Computed values

Crystal, Symmetry, Case, Functional, Remark, Result
2×1-reconstructed Si(100) surface with each dimer atom capped by a single hydrogen atom, -, "reaction Si-H* + AlMe2(OiPr) → Si-Me* + AlHMe(OiPr) (ligand's swap with surface hydrogen), in-plane supercell area of 1.18 nm²", RPBE//r2SCAN+rVV10, not checked against measurements, adsorption energy E_ads of the reactant (negative = exothermic) 0.40 eV; E_rxn (non-interacting reactants to non-interacting products) 0.10 eV; E(adsorbed products before desorption) − E(separated reactants) 0.40 eV; volatile by-product desorption energy -0.30 eV
polar orthorhombic (Pca21) HfO2 with In on 6.25% of the cation sites and Ta on 6.25% of the cation sites, -, "stress-free, one quasi-random Hf28In2Ta2O64 cell, lowest unconstrained path found for polarization reversal in 32 formula units", HSE06 on r2SCAN+rVV10 geometries, -, computed bandgap energy (at the transition state) 5.3 eV
W, Im-3m, "free-standing 0.67 nm thick (110) film, 3 atomic layers, with 7 Cl atoms/nm² adsorbed in an ordered layer on the top face, 300 K, current along [001]", PBEsol on rescaled r2SCAN geometries, not checked against measurements; the adsorbed atoms are so close that they probably repel and overlap, ballistic-limit G/W (chemical potential shift Δμ = -0.2 eV) 8.51 G₀/nm; ballistic-limit G/W (chemical potential shift Δμ = -0.1 eV) 8.22 G₀/nm; ballistic-limit G/W (chemical potential shift Δμ = +0.1 eV) 8.49 G₀/nm; ballistic-limit G/W (chemical potential shift Δμ = +0.2 eV) 8.23 G₀/nm
underdense amorphous InGaZnO4 of density 5.24 g/cm³, -, "O atom (neighbours Zn at 1.97 Å (which has 4 O), Zn at 1.99 Å (4 O), In at 2.15 Å (4 O), In at 2.20 Å (6 O); 2.56 Å from the defect) at an O vacancy holding one H (charge +1; as H on metal; the missing O was bonded to 2 In and 1 Zn; nearest metals In at 2.0 Å, In at 2.1 Å, Zn at 2.2 Å, Zn at 3.1 Å and Ga at 3.2 Å)", r2SCAN ΔSCF, "not checked against measurements; a learned potential made the glass; without the cell's charged background, about 0.2 eV higher per unit of positive charge", oxygen 1s core-level binding energy minus its mean value in the film without defects 0.11 eV
an antiparallel bilayer of MoSe2 on WSe2 with its upper layer shifted 5/6 of the cell's long diagonal from AbA AcA stacking, -, "sites lettered from the bottom, anions in capitals, strained to a common lattice, AbA BaB is at 1/3", r2SCAN+rVV10, not checked against measurements, ΔE_tot w.r.t. AbA BaB stacking 50.76 meV per unit cell; vertical distance between the nearest atomic planes of adjacent layers 3.623 Å; potential step ΔV (upper minus lower vacuum) -23.4 mV
"hydroxylated monoclinic HfO2(-111) (2.3 terminal OH nm⁻², 2.3 bridging OH nm⁻²)", -, "etch step HBr(g) → Br (on 1 Hf) + H (on 1 O) (HBr splitting its H-Br bond, starting over Hf and O), surface area of 1.31 nm² per cell", r2SCAN+rVV10, not checked against measurements, E_ads before reaction (negative = bound) -0.62 eV; E(product) − E(separated reactants) -1.74 eV
amorphous In-Ga-Zn-O (In:Ga:Zn = 3:1:2), -, "In atom (bonded to 5 O; to 6 O without the defect; 3.49 Å from the defect) at an O vacancy holding two H (charge 0; as two H on metals; the missing O was bonded to 1 In, 1 Ga and 2 Zn; nearest metals Zn at 1.9 Å, Ga at 1.9 Å, Zn at 2.2 Å, In at 2.8 Å and Ga at 3.4 Å)", r2SCAN meta-GGA, "such values missed their lab check, which had only other elements; a learned potential made the glass", QCC C_Q for In-115 320 MHz; quadrupole asymmetry parameter η 0.20
4H-silicon carbide, "P63mc, no. 186", "complex formed by a boron-on-silicon substitution and a carbon-on-silicon antisite, 4H polytype, charge +1, C1 symmetry, local vibrational mode: the 3rd highest of 5 found about its light atoms, mostly of atoms other than the defect's C and B, in a phonon gap", r2SCAN meta-GGA, "its lab check passed, but had no case like this; the structure may be metastable in r2SCAN; the structure changed as it relaxed; further local modes may be missing", "Δω_harm (¹²C→¹³C, one C at 1.85 Å from defect C) -13.6 cm⁻¹"
gaseous MoCl3Br, -, name: bromotrichloromolybdenum, ωB97M-V without VV10//ωB97X-D3(BJ), -, electric dipole moment 0.07 D
Lu-substituted m-phase HfO2 (P21/c) with a Lu cation fraction of 6.25% and a compensating O-vacancy fraction of 1.56%, -, "relaxed lattice parameters and positions (zero stress), one Hf30Lu2O63 SQS, no configurational averaging", r2SCAN meta-GGA, -, "mean static relative permittivity at constant strain 17.4; lowest principal clamped static permittivity ε^S 14.5; median principal value of the static relative permittivity tensor, constant strain 18.1; largest principal static εr at constant strain 19.5"
"OH-terminated wz-CoO(0001), 5.7 bridge-bonded OH per nm², a model for cobalt's native oxide", -, "reaction Ru(EtCp)2 → C14H17Ru* + H* (by C-H scission, and then H2O leaves to the gas, taking the surface's OH with it; Ru(EtCp)2 = bis(ethylcyclopentadienyl)ruthenium), A = 1.40 nm² per cell", rev-vdW-DF2//r2SCAN+rVV10, "r2SCAN+rVV10 missed its lab check on barriers; an approximate top, which may be no true saddle; other bonds change too; this method nearly closes the oxide's gap", surface reaction barrier starting from the adsorbed state 0.78 eV; ΔETS (vs. separated reactants) -0.01 eV
gaseous O2CH, -, name: the neutral radical of the formato ligand, binary-encounter-Bethe (BEB) theory on Hartree-Fock orbitals with an ωB97M-V threshold, not checked against measurements; its ionization threshold is unsure, total electron impact ionisation cross-section at 100 eV 4.33 Å²; total electron impact ionisation cross-section at 200 eV 3.81 Å²; total electron impact ionisation cross-section at 500 eV 2.42 Å²; total electron impact ionisation cross-section at 1000 eV 1.52 Å²
parallel bilayer of MoSi2N4 midway between AbBcBbA BcCaCcB and AbBcBbA CaAbAaC stacking, -, "registry given bottom first, anions in caps, symmetric dual-gate FET doping, electronic T = 300 K, frozen ions", r2SCAN+rVV10, not checked against measurements, electronic free energy relative to AbBcBbA BcCaCcB stacking with 3×10¹³ holes per cm² 12.60 meV per unit cell; electronic free energy relative to AbBcBbA BcCaCcB stacking with 1×10¹³ holes per cm² 12.63 meV per unit cell; electronic free energy relative to AbBcBbA BcCaCcB stacking with 0.3×10¹³ holes per cm² 12.57 meV per unit cell; electronic free energy relative to AbBcBbA BcCaCcB stacking with no carriers 12.51 meV per unit cell; electronic free energy relative to AbBcBbA BcCaCcB stacking with 0.3×10¹³ electrons per cm² 12.58 meV per unit cell; electronic free energy relative to AbBcBbA BcCaCcB stacking with 1×10¹³ electrons per cm² 12.60 meV per unit cell
amorphous In-Ga-Zn-O (In:Ga:Zn = 1:3:6), -, "Ga atom (bonded to 4 O; 3.20 Å from the defect) at an O vacancy (charge 0; the missing O was bonded to 1 In, 2 Ga and 1 Zn; nearest metals Ga at 1.7 Å, Ga at 1.7 Å, Zn at 1.8 Å, In at 2.7 Å and Ga at 3.2 Å)", LAK on r2SCAN geometries, such values missed their lab check; a learned potential made the glass, gallium-71 quadrupolar coupling C_Q 8.4 MHz
single Mo adatom on the Pd(100) surface, -, -, transition-state theory on r2SCAN+rVV10 with PBEsol's prefactor, "this method missed its lab check on barriers; the adatom is metastable, as it's lower once it enters or rearranges the surface; functionals disagree on its spin; the slab's magnetism may be an artefact; the prefactor is assumed, and may be tenfold off; only a scale, as the barrier is under 3 kT", "site-exchange rate per path with a top-layer atom, 400 °C 2.9e+11 s⁻¹"
"hydrogenated amorphous silicon, with 10% H (modelled as H12Si108)", -, "one Ar atom, at one cell's lowest site, centred 2.83 Å from the nearest atom of the undisturbed glass, closest contact Ar to Si 2.98 Å, at rest", r2SCAN+rVV10, a learned potential made the glass, Bader topological charge of Ar -0.08 e; max. glass-atom displacement 0.15 Å; strain energy E_strain of the host glass 0.12 eV
ScAl, "Pm-3m, no. 221", "fluorine interstitial migration, F2 pressure of 1 bar, dilute limit assumed, compound phases excluded", PBEsol + harmonic transition-state theory on rescaled r2SCAN geometries and vibrations, "not checked against measurements; beyond the dilute limit, so only a formal value", log₁₀ of the permeability Φ (atoms m⁻¹ s⁻¹) at 100 °C 43.2; log₁₀ of the permeability Φ (atoms m⁻¹ s⁻¹) at 400 °C 32.2; log₁₀ of the permeability Φ (atoms m⁻¹ s⁻¹) at 800 °C 27.1
CoCl* → Co* + Cl* step on the mixed Al–Co-terminated CoAl(110) slab, -, -, RPBE//rev-vdW-DF2, this method puts whole depositions too far uphill; the program warned about an electronic state; may include the slab's own magnetism, reaction energy with each species adsorbed separately 0.27 eV
titanium carbide, "Fm-3m, no. 225", "Ru solute, rich limits from the elemental reference phases or the onset of spontaneous vacancy formation, neglecting secondary compound phases", RPBE on r2SCAN geometries, not checked against measurements, "equilibrium activation energy for diffusion by the interstitial mechanism, relative to its most stable site (Ti-rich limit) 6.74 eV; equilibrium activation energy for diffusion by the interstitial mechanism, relative to its most stable site (C-rich limit) 7.24 eV"
free-standing (01-11) film of 2 cation layers cut from hexagonal (P-3m1) La2O3, -, "orientation given in the axes of a 3.9 × 3.9 × 6.1 Å cell, both faces clean", r2SCAN+rVV10, not checked against measurements, tensile surface stress along the 3.93 Å in-plane lattice vector (compression negative) 1.79 N/m; tension-positive surface stress at right angles to the cell's 3.93 Å side 0.97 N/m; shear surface stress along the 3.93 Å cell edge (absolute value) 0.01 N/m
Ti3Rh2In3, "P-62m, no. 189", r2SCAN-relaxed structure, LAK, -, ballistic conductance per unit area across the (0001) plane 0.330 ×10¹⁵ S/m²; ballistic conductance per unit area across the (10-10) plane 0.173 ×10¹⁵ S/m²; ballistic conductance per unit area across the (11-20) plane 0.170 ×10¹⁵ S/m²; ballistic conductance per unit area across the (10-11) plane 0.309 ×10¹⁵ S/m²
polar o-phase of Hf0.75Zr0.25O2 (Pca2₁), -, "fully relaxed, one Hf24Zr8O64 special quasirandom structure (SQS), single-domain, x_1 along the long axis and x_3 along P, with P referenced to fluorite", DFT-LDA, not checked against measurements, 33 component of the piezoelectric stress tensor e -1.54 C/m²; 31 component of the piezoelectric stress tensor e -1.25 C/m²; 32 component of the piezoelectric stress tensor e -1.44 C/m²; 15 component of the piezoelectric stress tensor e -0.17 C/m²; 24 component of the piezoelectric stress tensor e 0.73 C/m²
AlHI on the (110) surface of molybdenum, -, -, RPBE//rev-vdW-DF2, "the same calculation in rev-vdW-DF2 missed its lab check; an adsorbate has partly split; some starts fell apart, so it may be short-lived", formation energy referenced to solid aluminum and HI gas -2.32 eV
anatase TiO2 co-doped with 1 Sc substituting for Ti and 1 interstitial Li per 8 formula units, -, "lowest arrangement found, stress-free, space group Cmm2, the ideal anatase cell's axes a ≤ b, single domain at 0 K and fixed strain", DFT-LDA, "the same calculation in r2SCAN+rVV10 missed its lab check; functionals disagree over twofold along one direction; functionals give different space groups; the cell is polar, so this may be a frozen ferroelectric's response", lowest principal static dielectric constant 23.5; principal static dielectric constant ε2 (ε1 ≤ ε2 ≤ ε3) 112; max. principal static k-value 164